Computed values

## Zn3La2Ca in P4/mmm, tetragonal
PBEsol results
DOS within ~0.2 eV of E_F: 0.802 states/eV per atom
shear modulus (VRH average): 25.25 GPa
polycrystalline Young's modulus (Hill): 63.85 GPa
elastic modulus C11: 63.84 GPa
elastic modulus C12: 37.81 GPa
elastic modulus C13: 33.10 GPa

## AlWTi in I4mm, tetragonal
SevenNet-l3i5 (machine-learned potential) results
remark: doubtful: it relaxed to a cell whose proportions differ from the given one's by over 8%
softest optical mode frequency at q = 0 (negative if unstable): 163.0 1/cm

## InScGd2O in P4/mmm, tetragonal
PBEsol results
remark: not the ground state
bulk modulus: 89 GPa

## Hf3NbAl2 in P-3m1
MACE-MPA-0 (machine-learned potential) results
bulk modulus: 144 GPa

## ordered Hg0.25Mg0.75S in P-4m2, tetragonal
PET-OMAD-S (machine-learned potential) results
shear modulus (VRH average): 16.66 GPa
polycrystalline Young's modulus (Hill): 45.51 GPa
elastic modulus C11: 84.61 GPa
elastic modulus C12: 36.57 GPa
elastic modulus C13: 50.35 GPa
elastic modulus C33: 65.38 GPa

## Sc3OsRuAu in I4/mmm
rVV10 results
remark: doubtful: it includes the strain energy of another functional's geometry
E_form: -0.7 eV/atom

## Zn4CaSe4Te in Imm2, orthorhombic
PET-MAD-S 1.6 (machine-learned potential) results
E_form: -1.0 eV/atom

## CdLa2O2 in I4/mmm, tetragonal
PET-OMat-S (machine-learned potential) results
remark: without LO-TO splitting
highest Γ-point phonon frequency: 368 1/cm

## NaN3 in I4/mcm, tetragonal
PBEsol results
elastic modulus C13: 7.05 GPa
elastic modulus C33: 54.18 GPa
elastic modulus C44: 9.32 GPa
isotropic Poisson ratio (VRH): 0.282
longitudinal sound speed in the polycrystalline material: 4.988 km s⁻¹
aggregate shear-wave velocity V_S: 2.748 km s⁻¹

## Al4SnSiSe2 in I-4
LDA results
volume per atom: 25 Å3/atom

## PbGe3Si in Imm2, +1.5% uniaxial strain along [010]
PBEsol results
softest optical mode frequency at q = 0 (negative if unstable): 29.62 1/cm

## Ni2CuMg3 in P-3m1
r²SCAN results
remark: without LO-TO splitting
highest Γ-point phonon frequency: 305 1/cm

## Hf2TiAlC4 in Pmmm
vdW-DF2 results
E_form: -0.5 eV/atom

## Cu2PtZr in P4/mmm, tetragonal
SevenNet-l3i5 (machine-learned potential) results
remark: without LO-TO splitting
highest Γ-point phonon frequency: 165 1/cm

## Cs2CuCl in Cmcm
r²SCAN+rVV10 results
volume per atom: 40 Å3/atom

## AgSr2P in R-3m, rhombohedral
HSE06 results
CBM effective mass: 0.25 m0

## ZnAuPd in Cm, monoclinic, (001)-plane biaxial strain: -1.5%
r²SCAN results
unit-cell edge length a: 8.438 Å
unit-cell parameter b: 3.891 Å
lattice constant c: 5.659 Å
density ρ: 13.51 g/cm3
average nearest-neighbor distance: 2.645 Å
shortest Zn–X distance (X in the first shell): 2.599 Å

## InCu3Sb in P-6m2, hexagonal
WC results
E_form: 0.1 eV/atom

## CdSrBaAs2 in Cmc2_1, orthorhombic, (001)-plane biaxial strain: -3%
PBEsol results
volume per atom: 29 Å3/atom

## Hg2SSe in I41/amd, at 2 GPa
HSE06 results
DOS within ~0.2 eV of E_F: 0.363 states/eV per atom

## SnHgAu2SeTe3 in Cm, monoclinic
PBEsol results
θ_D^el: 138.6 K

## AgCu5 in F-43m, cubic
r²SCAN results
density ρ: 9.167 g/cm3
average nearest-neighbor distance: 2.522 Å
unit-cell edge length a: 6.756 Å
average of the 16 shortest interatomic distances from the Ag site: 2.833 Å

## alpha-B, +1.5% strain along [11-20], no Poisson relaxation
TPSS results
calculated bandgap: 1.6 eV
measured: unstrained B (phase not stated): band gap = 1.55 eV (298 K)

## GaAs, +3% strain applied along the [001] axis
BLYP results
energy relative to the unstrained structure: 4.665 meV/atom
stress along the uniaxial loading direction (positive for tension): 2.078 GPa